DFT results

Formula	Space group	Case	Theory	Remark	Result	experimental value
SrPb3TiVO8	Amm2	-	r²SCAN-L	-	highest spin moment of any atom 0.914 Bohr magnetons	-
aluminum diboride	#191	(11-20) surface plane, d_slab = 7.5 Å	HSE06	doubtful: it includes the strain energy of another functional's geometry	surface energy γ 2.3 J/m2	-
Sc2Zn2Sn	#127	(1 0 0) surface plane, d_slab = 10.2 Å	PET-MAD-S 1.6 (machine-learned potential)	-	surface energy γ 1.3 J/m2	-
Li3SbNi2O6	C2/m	(010) surface, 8.9 Å film	r²SCAN+rVV10	-	surface energy γ 1.6 J/m2	-
La4Ni3CO7	C2	middle pair	LDA	doubtful: it includes the strain energy of another functional's geometry	pair association energy (negative favors association) -0.315 eV	-
RhNi3Se8	#164	freestanding sheet, 1L	r²SCAN-L	-	DOS within ~0.2 eV of E_F 0.410 states/eV per atom	-
SrMnTeO6	#149	(11-20) surface plane, d_slab = 10.2 Å	HSE12	doubtful: it includes the strain energy of another functional's geometry	surface energy γ 1.3 J/m2	-
Ag2Cu2Cd2SnGeSe8	C2	-	sX-LDA	doubtful: it includes the strain energy of another functional's geometry	ΔE_mix vs. I-4 AgCuCdGeSe4 and I-4 AgCuCdSnSe4 2.867 meV/atom	-
Hf4Co2SnSb	#2	-	HSE06	doubtful: it includes the strain energy of another functional's geometry	formation energy -0.3 eV per atom	-
zinc orthotitanate	#74	neutral missing zinc atom (4-fold site), supercell of 28 atoms	DD-RSH-CAM	doubtful: the moment doesn't fit the electron count, so bands are partly filled on this k-mesh	calculated max. energy gap near E_F 2.525 eV; calculated E_LUMO − E_HOMO 0.000 eV; cell spin magnetic moment 1.5 Bohr magnetons; highest spin moment of any atom 0.446 Bohr magnetons	undoped Zn2TiO4 (cubic inverse spinel, Fd-3m): optical gap 3.56 eV (direct Tauc plot, phase assigned within multiphase powder, diffuse reflectance Tauc plot)
W4MoS7Se3	#8	-	PET-OMat-S+D3(BJ) (machine-learned potential)	-	shear modulus (VRH average) 36.47 GPa; polycrystalline Young's modulus (Hill) 90.27 GPa; Poisson's ratio from the Hill-averaged bulk and shear moduli 0.238	-
ScIrRh6	#225	neutral iridium-on-rhodium antisite, supercell size: 32 atoms, reference: pure elements	PET-OMAD-S (machine-learned potential)	-	ΔE_f 0.0 eV	-